Simulation summary

At the r2SCAN level, Y$_{2}$CuZnAs$_{2}$O$_{2}$ (space group P$\bar{4}$m2) (for T = 300 K) (remark: metallic, and in good metals electrons carry most of the heat; the lattice part leaves out scattering by electrons, so may be too high) shows an a-axis κ$_{ph}$ within one 100 nm crystallite of 4.6 W m⁻¹ K⁻¹, a lattice thermal conductivity along the b axis within a single 100 nm grain of 4.6 W m⁻¹ K⁻¹ and a κ$_{L}$ along c in a single 100 nm grain of 0.71 W m⁻¹ K⁻¹.

According to r²SCAN+U, KZnCrF$_{6}$ (space group P$\bar{3}$1c) has a vibrational Helmholtz free energy at 50 K of 50 meV/atom, a vibrational Helmholtz free energy at 100 K of 48 meV/atom, a vibrational Helmholtz free energy at 200 K of 35 meV/atom, a vibrational Helmholtz free energy at 298 K of 13 meV/atom, a vibrational Helmholtz free energy at 600 K of -94 meV/atom and a vibrational Helmholtz free energy at 1000 K of -292 meV/atom.